First-principles data

antipolar orthorhombic (Pbca) HfO2, clamped to the polar phase's (001) plane at +2% biaxial strain, in its own lowest orientation by DFT (LDA) (remark: not checked against measurements) => total energy difference with respect to the Pca2_1 ferroelectric film -27.8 meV per formula unit